DFT results

According to r2SCAN+rVV10, the etch step F2(g) → F (on a further Si and a further Si) + F (on its neighbour Si), with the surface's Si-Si parted (the first reaction of F2 near the Si-Si dimer bond of (*Ge)(*Si)(*SiF)SiF; Ge in place of one of the site's Si neighbours) on (2×1)-reconstructed Si(100) carrying one F on every dimer atom (1.18 nm² supercell) (remark: not checked against measurements) has an adsorption energy of the reactant in the initial state, negative when bound of -0.19 eV and an E(product) − E(separated reactants) of -6.79 eV. At the r2SCAN+rVV10 level, the reaction Ga(CH3)3(g) → Ga(CH3)2* + CH3* (dissociative adsorption; Ga(CH3)2 goes to the Ge atom and CH3 to the Si atom) at the two atoms of one dimer (bare Si and bare Ge) on otherwise H-covered Si(001)-2×1 (2.36 nm² cell) (remark: not checked against measurements) shows a ΔE_ads before reaction (negative if bound) of -0.72 eV and an energy of the product relative to the separated reactants of -2.75 eV.